Computed values

formula	symmetry	method	lowest zone-center optical phonon frequency (negative if imaginary) [cm-1]
BaGa2Se2Te2	Cccm	PBEsol	25.79